1. In₂O₃ in the amorphous phase, In atom (bonded to 5 O; 3.75 Å from the defect) at interstitial H (charge +1; as a hydroxyl; nearest metals In at 2.6 Å, In at 2.7 Å, In at 2.7 Å, In at 2.9 Å and In at 2.9 Å): DFT (r2SCAN) (remark: not checked against measurements; a learned potential made the glass; without the cell's charged background, about 0.2 eV higher per unit of positive charge; with the core hole its sign may differ) initial-state In 1s binding-energy shift (relative to its element's mean in the defect-free film) 0.00 eV, initial-state In 1s binding-energy shift (relative to the same atom without the defect) 0.09 eV
2. beta-Ga2O3 [C2/m], Ti on Ga's site next to Zn on Ga's site, charge +1, spin 1/2, on the Ga site with 4 O at a mean 1.84 Å and the Ga site with 6 O at a mean 2.00 Å, about C1 symmetry, nucleus: Ga with 4 O at 1.81 to 1.91 Å, 1.91 Å from the atom with the most spin: PBEsol on HSE06 geometries (remark: the isotropic part lacks core polarization) isotropic ⁶⁹Ga hyperfine coupling a -51.8 MHz, axial ⁶⁹Ga hyperfine coupling b (A∥ = a + 2b) -1.24 MHz
3. N dangling bond (two Si back-bonds) with O at the N site, near the polar-face Si₃N₄/GaN interface, interface 1, GaN (0001) (Ga face)/amorphous Si₃N₄, d = 2.7 Å into the Si₃N₄: hybrid DFT (HSE06) (remark: one site in one model; shallow levels aren't counted) stable charge across the gap of GaN 0.00 e
4. amorphous In-Ga-Zn-O (In:Ga:Zn = 3:2:1), O atom (bonded to 4 In at 2.16 to 2.32 Å), quenched sample no. 8, free of defects: DFT (r2SCAN) (remark: such values missed their lab check; a learned potential made the glass; the sign means little, as η is near 1) quadrupole coupling C_Q of ¹⁷O 2.90 MHz, field-gradient asymmetry η 0.94
5. 4H-SiC [P63mc], vanadium (V, which isn't a vacancy) on Si's site next to a vacancy of C, 4H polytype, charge -2, spin 1/2, on the hexagonal site of C and the quasi-cubic site of Si, about Cs symmetry: hybrid DFT (HSE06) net spin on all the C atoms -0.04 electrons, net spin on all the Si atoms -0.16 electrons, net spin on all the V atoms 1.20 electrons
6. gaseous VO(OMe), name: methoxooxovanadium: binary-encounter-Bethe (BEB) theory on G0W0 levels//ωB97X-D3(BJ) (remark: not checked against measurements) total electron-impact ionization cross section at 70 eV 10.8 Å², total electron-impact ionization cross section at 100 eV 10.8 Å², total electron-impact ionization cross section at 200 eV 9.11 Å², total electron-impact ionization cross section at 500 eV 5.65 Å², total electron-impact ionization cross section at 1000 eV 3.50 Å²
7. amorphous In-Ga-Zn oxide (In:Ga:Zn = 2:3:1), O atom (bonded to 1 In, 2 Ga and 1 Zn at 1.94 to 2.24 Å), defect-free, quenched sample 5: DFT (r2SCAN) (remark: such values missed their lab check; a learned potential made the glass) quadrupole coupling C_Q of ¹⁷O -1.00 MHz, field-gradient asymmetry η 0.47
8. hydroxylated hexagonal La2O3(0001), with 10.0 OH per nm², F atom (bonded to La of the surface; accepting 3 H bonds from O) of reacted HF (split into F (on La) and H (on O)), coverage 0.83 per nm²: PBEsol ΔSCF on r²SCAN+rVV10 geometries (remark: not checked against measurements; one of several forms of this termination; the surface is metastable, as it has a lower form; other products may be lower; a little less sure, as it converged slowly) core-level F 1s binding-energy shift (relative to F bonded to H in gaseous HF) -6.99 eV
9. clean Mo(110), band of the bend of SiH bonded to three Mo (the higher in wavenumber of 2 such; one mode per cell) at the reacting site after the step SiH3(NiPr2) → SiH3* + NiPr2*, 1.1 nm² surface cell: r²SCAN+rVV10 (remark: not checked against measurements; the product may have lower forms) infrared intensity (per cell, field normal to the surface) 0.1 km/mol
10. two-dimensional MoS₂ monolayer, one impact of a neutral 5 eV F atom, along the surface normal, aim point offset 0.1 Å from the uppermost Mo atom, line of flight 1.77 Å from a top-layer S and 1.80 Å from a second top-layer S, substrate at 0 K, depths positive below the host's highest atom, negative above: r²SCAN molecular dynamics (remark: one trajectory, not a mean) depth of the projectile (at 1.2 fs) -2.76 Å, depth of the projectile (at 9.6 fs) -2.13 Å, depth of the projectile (at 18.1 fs) -1.50 Å, depth of the projectile (at 27.3 fs) -0.88 Å, depth of the projectile (at 48.3 fs) -0.28 Å, depth of the projectile (at 81 fs) -0.75 Å
11. reaction Al(CH3CH(CH2)CH3)(Me-amd)* → Al(Me-amd)* + CH3CH(CH2)CH3* on Al-terminated Ni2Al3(10-11), Me-amd: N,N'-dimethylacetamidinate: rev-vdW-DF2 (remark: this method missed its lab check) activation barrier from the adsorbed reactant 1.64 eV
12. solid Zn(hmds)2, crystal of discrete molecules packed in P21/c, 4 f.u. in the primitive cell: PBE0-D4//rev-vdW-DF2 (remark: the same calculation in rev-vdW-DF2 missed its lab check on differences between like compounds; melting and decomposition are ignored; this method overstates metal-organics' vapor pressures, on average over tenfold; a very soft mode may overstate the entropy and pressure) log10 of the vapor pressure in Pa (25 °C) 1.3